Calculated properties

compound; symmetry; functional; absolute difference between majority- and minority-spin VBM energies [eV]; opposite-spin conduction band edge above the CBM [eV]
FeBi25O40; P23; r2SCAN+U; 0.07; 0.00